DFT results

the elementary step cyclo[CH(SiH3)CHCHCHCH]* → cyclo[CH(SiH2)CHCHCHCH]* + H* over Si-terminated RhSi(011) (MnP structure, lattice parameters b < a < c) was studied in harmonic transition-state theory on optB88-vdW//rev-vdW-DF2 (remark: the same calculation in rev-vdW-DF2 missed its lab check on barriers; a pose with a barely broken bond is lower; the barrier may be too low, as DFT didn't follow the whole path; it probably has a faster way to split), where its log10 of the forward rate constant in s⁻¹ (200 °C) equals 12.0, its log10 of the forward rate constant in s⁻¹ (300 °C) equals 12.2 and its log10 of the forward rate constant in s⁻¹ (400 °C) equals 12.4.
Within r2SCAN+rVV10, an isolated AlN(0001) slab of 10 cation planes built from the P6_3mc wurtzite phase (2×2 supercell, 3 F⁻ adsorbed on the positive surface and as many H⁺ on the negative surface per 33 Å² cell) (remark: not checked against measurements) is found to have a spacing between cation layers 7 and 8 (counted from the polarization's positive face) of 2.494 Å, a spacing between cation layers 8 and 9 (counted from the polarization's positive face) of 2.494 Å and a spacing between cation layers 9 and 10 (counted from the polarization's positive face) of 2.498 Å.
Si(111):Cl (one Cl atop each top-layer Si atom) at an added Cl coverage of 10.4 per nm² (surface unit cell of 1.15 nm²) was studied in r2SCAN+rVV10 (remark: a rebuilt layer, which a real surface needn't reach; this method missed its lab check on level shifts), where its highest occupied level of the slab's upper half (relative to vacuum) equals -6.10 eV and its lowest unoccupied level of the slab's upper half (relative to vacuum) equals -4.95 eV.
oxygen vacancy (V_O) in amorphous indium gallium zinc oxide with In:Ga:Zn = 3:2:1 (structure 7, 174 atoms per cell, E_F = E_C, μ = ½E(O2)) was studied in DD-PBE0 (remark: a learned potential made the glass; not checked against measurements), where its formation energy at the most stable site (charge +2) equals 2.99 eV and its formation energy at the most stable site (charge 0) equals 2.49 eV.
Within r2SCAN-D4//ωB97X-D3(BJ), the electron-induced dipolar dissociation of gaseous C2F3Br into F⁻ and CF2CBr⁺ (parent molecule: bromotrifluoroethylene) (remark: not checked against measurements; a ground state's spin is unsure) is found to have a thermochemical threshold energy at 0 K of 10.87 eV.
Slip by [001] on (110) in AlRu (Pm-3m, No. 221) (compressed by 3% perpendicular to the plane, with the work term for that constant stress included) was studied in r²SCAN (remark: not checked against measurements; this method probably overstates the magnetism), where its unstable stacking fault energy (relaxed only along the normal) equals 1515 mJ/m², its fraction of the slip at the energy's maximum (relaxed only along the normal) equals 0.5 and its greatest restoring stress (relaxed only along the normal) equals 20.84 GPa.
Within r²SCAN, an In atom (bonded to 6 O; to 5 O without the defect; 4.00 Å from the defect) at interstitial H (charge -1; as a hydroxyl; nearest metals In at 2.6 Å, In at 2.8 Å, Ga at 2.9 Å, Ga at 3.0 Å and Ga at 3.4 Å) in non-crystalline In-Ga oxide of metal composition In:Ga = 1:2 (remark: not checked against measurements; a learned potential made the glass; metals trap two of the electrons, and in HSE06 such forms are almost never as stable as charge +1; without the cell's charged background, about 0.2 eV higher per unit of positive charge; with the core hole its sign may differ) is found to have an initial-state In 1s binding-energy shift (relative to its element's mean in the defect-free film) of 0.08 eV and an initial-state In 1s binding-energy shift (relative to the same atom without the defect) of -0.35 eV.
Within ωB97M-V/C-PCM//B3LYP-D4, H3PO4-mediated aqueous Si–N bond hydrolysis in the Si(NHSiH3)(OSiH3)(OH)-NHSiH3 cluster model of SiO_xN_y (associative pathway, 3 additional explicit waters, etchant concentration 1 mol/L) (remark: this method missed its lab check) is found to have a Gibbs energy of the reactant complex relative to the separated reactants (25 °C) of 36.3 kJ/mol, a Gibbs energy of the first transition state relative to the separated reactants (Si-O forms, 25 °C) of 56.2 kJ/mol, a Gibbs energy of the first intermediate relative to the separated reactants (adduct, 25 °C) of 42.7 kJ/mol, a Gibbs energy of the second intermediate relative to the separated reactants (adduct, 25 °C) of 31.7 kJ/mol, a Gibbs energy of the third transition state relative to the separated reactants (Si-N breaks, 25 °C) of 43.5 kJ/mol and a Gibbs energy of the product complex relative to the separated reactants (25 °C) of -24.6 kJ/mol.
Bis(ethylbenzene)molybdenum adsorbed on bare Ru(0001) (1.01 nm² cell) was studied in transition-state theory on rev-vdW-DF2//r2SCAN+rVV10 (remark: this method missed its lab check on desorption; a structure isn't fully relaxed; crowded by its periodic images; the adsorbed molecule has a nearly broken bond), where its Arrhenius activation energy of molecular desorption (250 °C) equals 2.89 eV, its log10 of the rate constant of molecular desorption in s⁻¹ (150 °C) equals -15.9, its log10 of the rate constant of molecular desorption in s⁻¹ (250 °C) equals -9.3, its log10 of the rate constant of molecular desorption in s⁻¹ (350 °C) equals -4.8 and its log10 of the rate constant of molecular desorption in s⁻¹ (450 °C) equals -1.7.
the second transition state in the aqueous cleavage of the Si-Si bond of SiH2(OH)-Si(OH)3 (a cluster model of silicon) by F⁻ (3 further explicit waters, etchant at 1 mol/L, associative path; at this point: Si-Si breaks) was studied in B3LYP-D4/C-PCM, where its Si-Si distance (bond to the leaving group) equals 3.278 Å and its magnitude of the imaginary frequency equals 45 cm-1.
A free-standing 0.8 nm thick (0001) film of MoP (P-6m2, No. 187) (conduction along [1-100] at 300 K, ordered array of 5.5 nitrogen adatoms per nm² on the upper face of 5 atomic layers ending in molybdenum on both sides) was studied in RPBE on rescaled r2SCAN geometries (remark: not checked against measurements; for the clean film: functionals differ widely on its moments), where its ratio to the clean film's ballistic conductance (along the same crystal direction) equals 0.456.
Within binary-encounter-Bethe (BEB) theory on Hartree-Fock orbitals with an ωB97M-V threshold, gaseous NHtBu (name: tert-butylaminyl radical) (remark: not checked against measurements; its ionization threshold is unsure) is found to have an electron energy at the peak of the ionization cross section of 78 eV.
Within r2SCAN+rVV10, a surface Ni atom (bonded to 4 Si, and to C of the adsorbate; level with the adsorbate-free surface's top heavy atom) beside reacted acetic acid (split into C2H3O (on Ni and Si) and OH (on Si)) on bare NiSi(010), in the setting Pnma, whose b is the shortest axis (coverage 0.89 per nm²) (remark: the thin slab distorts; the surface is metastable, as it has a lower form; other products may be lower) is found to have a shortest bond length Ni-Si of 2.24 Å, a longest bond length Ni-Si of 2.29 Å and a bond length Ni-C (to the adsorbate) of 2.21 Å.
Within PBE0-D3(BJ)/SMD//B3LYP-D4 with 12 explicit outer waters, the aqueous equilibrium [Mn(NH2OH)(H2O)5]²⁺ ⇌ [Mn(NH2OH)(OH)(H2O)4]⁺ + H⁺ (ligand, in any protonation state: hydroxylamine) (remark: the same calculation in ωB97M-V/SMD missed its lab check; the method's mean absolute error on like measurements is 2.2 log units) is found to have a pKa at 25 °C of 6.9.
Within HSE06-D3(BJ)//r2SCAN+rVV10, the reaction N-BCl2* + N2H4 → N-BCl(NHNH2)* + HCl (co-reactant's ligand exchange; following N-H* + BCl3 → N-BCl2* + HCl; the grafted B is bonded to one NH of the surface) on β-Si3N4(0001) terminated with 6.0 NH2 and 6.0 NH groups per nm² (surface cell area 1.50 nm²) (remark: not checked against measurements) is found to have an adsorption energy before reaction (negative if bound) of -1.11 eV, a reaction energy (from the separated reactants to the separated products) of -0.27 eV, a reaction energy (from the separated reactants to the adsorbed products, before desorption) of -0.64 eV and a desorption energy of the gaseous product of 0.37 eV.
m-ZrO2 (space group P21/c) with substitutional Gd at 6.25% and Ti at 3.12% of cation sites plus charge-compensating vacancies at 1.56% of O sites (zero pressure, one Zr29Gd2TiO63 SQS) was studied in r2SCAN+rVV10 (remark: not checked against measurements; 4f levels left out), where its calculated band gap (counting any defect levels) equals 3.16 eV.
a Si dangling bond (backed by two Si and one Ge) near the interface of HfO2/SiO2 on Si0.75Ge0.25(001) strained to Si (0.4 Å into the Si0.75Ge0.25 from interface 1, the upper (001) face of Si0.75Ge0.25 against SiO2, total charge 0, reaction: among the atoms of Si• + HF, a step that breaks Ge-Si, Hf-F and O-H and forms Si-F and Si-H) was studied in HISS (remark: one path at one site in one model; not checked against measurements), where its energy of the initial state relative to the neutral dangling bond alone and HF in the gas equals -1.90 eV, its energy of the final state relative to the neutral dangling bond alone and HF in the gas equals -0.90 eV and its reaction energy from separated reactants to separated products equals 0.16 eV.
gaseous MoH2F (name: fluorodihydridomolybdenum) was studied in ωB97M-V//ωB97X-D3(BJ), where its Mo 4d share of the orbital emptied by vertical ionization equals 72 %, its Mo 5s share of the orbital emptied by vertical ionization equals 13 %, its F 2p share of the orbital emptied by vertical ionization equals 9 %, its share of the orbital emptied by vertical ionization that lies outside the free atoms' occupied shells equals 5 % and its root-mean-square radius of the orbital emptied by vertical ionization equals 1.3 Å.
Within HSE, Na on In's site in zinc-blende InP (F-43m) is found to have a transition level above valence band (-1/-2) of 0.54 eV and a transition level below conduction band (-1/-2) of 0.88 eV.
Within PBEsol (partly with r2SCAN force constants) + T-matrix and Boltzmann transport, a vacancy on O's site in monoclinic Ga2O3 (3-fold O site (2 tetrahedral Ga neighbors), q = +2, without phonon–carrier scattering, n_def = 1e20 cm⁻³, isotropic average) (remark: the same calculation in r2SCAN missed its lab check on dopants that give free carriers; the defect's scattering is probably a little low; a lower structure may have been missed; this charge state may not be the stable one) is found to have a lattice thermal conductivity at 300 K (free paths limited by boundaries to 20 nm) of 4.67 W/(m K), a lattice thermal conductivity at 300 K (free paths limited by boundaries to 100 nm) of 6.97 W/(m K) and a lattice thermal conductivity at 300 K (free paths limited by boundaries to 1000 nm) of 10.2 W/(m K).
A Zn atom (bonded to 4 O; 3.62 Å from the defect) at an O vacancy (charge 0; the missing O was bonded to 4 Zn; nearest metals Zn at 1.5 Å, Zn at 1.8 Å, Zn at 1.9 Å, Zn at 3.2 Å and Zn at 3.3 Å) in amorphous oxide with a metal composition of In:Ga:Zn = 1:1:4 was studied in LAK on r2SCAN geometries (remark: such values missed their lab check; a learned potential made the glass; the sign means little, as η is near 1), where its quadrupole coupling C_Q of ⁶⁷Zn equals -22.3 MHz.
the first intermediate formed when water, aided by H3PO4, cleaves the Si-N bond of the silicon nitride model cluster Si(NH2)3-NH2 in aqueous solution (3 further explicit waters, etchant at 1 mol/L, associative path; at this point: adduct) was studied in B3LYP-D4/C-PCM, where its Si-N distance (bond to the leaving group) equals 1.871 Å, its Si-O distance (new bond) equals 1.840 Å and its angle between the new bond and the bond to the leaving group equals 85 degrees.
Within ωB97M-V//ωB97X-D3(BJ), the gas-phase DEA channel Cr(CO)3 + e⁻ → Cr(CO)2⁻ + CO (remark: not checked against measurements; a ground state's spin is unsure; spin-contaminated) is found to have a thermochemical threshold energy at 0 K of 0.34 eV.
A C atom (in a molecule with no bond to the surface; bonded to 3 H and C) of intact adsorbed Si(nPr)(OMe)3 on amorphous SiO2 surface at a coverage of 4.1 OH per nm² (0.69 nm⁻² coverage) was studied in PBEsol ΔSCF on r2SCAN+rVV10 geometries (remark: not checked against measurements; one small patch, and a learned potential made the glass; the surface is metastable, as it has a lower form), where its core-level C 1s binding-energy shift (relative to C bonded to 3 H and C in gaseous Si(nPr)(OMe)3) equals -1.04 eV.
a neutral Ne atom interacting with a neutral Ba atom in vacuum (lowest state found, V(r)/(Z_1Z_2e²/4πε_0r)) was studied in scalar-relativistic r2SCAN (remark: not checked against measurements), where its screening function (1.2 Å apart) equals 0.00615, its screening function (1.3 Å apart) equals 0.00464, its screening function (1.4 Å apart) equals 0.00353, its screening function (1.5 Å apart) equals 0.00267, its screening function (1.6 Å apart) equals 0.00200 and its screening function (1.8 Å apart) equals 0.00108.
Within HSE06 ΔSCF, an O atom (bonded to 3 Hf at 2.07 to 2.09 Å; 4.5 Å into the amorphous HfO2 from the SiO2/HfO2 interface nearest the channel's lower face) in a stack of HfO2/SiO2 on Si(001) (model 2) (remark: atoms' shifts narrowly missed their lab check; one small model of the interface; includes this model's interface dipole) is found to have a core-level O 1s binding-energy shift (relative to the mean line inside the amorphous SiO2 on the channel's upper face) of -1.79 eV.
Within r²SCAN, Y3Ge5 (Fdd2, No. 43) (r2SCAN-optimized geometry with lattice parameters a < c < b) is found to have a ballistic conductance per area (across the (001) plane) of 0.143 ×10¹⁵ S/m², a ballistic conductance per area (across the (100) plane) of 0.207 ×10¹⁵ S/m², a ballistic conductance per area (across the (010) plane) of 0.319 ×10¹⁵ S/m², a ballistic conductance per area (across the (110) plane) of 0.224 ×10¹⁵ S/m², a ballistic conductance per area (across the (101) plane) of 0.208 ×10¹⁵ S/m² and a ballistic conductance per area (across the (011) plane) of 0.242 ×10¹⁵ S/m².
Within r2SCAN+rVV10//rev-vdW-DF2, the reaction WBr5* + Zn* → WBr4* + ZnBr* on W(110) (remark: the same calculation in rev-vdW-DF2 missed its lab check; only an estimate, as no saddle converged) is found to have an activation barrier from the separately adsorbed reactants of 0.33 eV.
the reaction Al(N(CH3)2)(CH3)2* → Al(CH3)2* + N(CH3)2* on Mo(321) was studied in RPBE//rev-vdW-DF2, where its activation barrier from the adsorbed reactant equals 0.05 eV and its energy of the transition state relative to the gas-phase reactant equals -1.46 eV.
Mn at the Σ5 (001) twist grain boundary in fcc Ir (one solute atom per 0.74 nm²) was studied in RPBE (remark: only its sign in r2SCAN was checked against measurements), where its Rice-Wang change in the work of separation per solute atom (negative if embrittling) (solute left where the cleavage finds it) equals -0.02 eV.
Within CCSD(T)//ωB97X-D3(BJ), the gas-phase dissociative electron attachment e⁻ + CH2SiMe3 → CH3Si(CH2)CH3⁻ + CH3 (parent molecule: trimethylsilylmethyl radical) (remark: not checked against measurements) is found to have a thermochemical threshold energy at 0 K of 2.39 eV.
Al diffusion along the Σ17 (410)[001] symmetric tilt grain boundary in fcc Cu was studied in r²SCAN (remark: this method missed its lab check), where its activation energy including any defect formation (along [001]) equals 0.73 eV.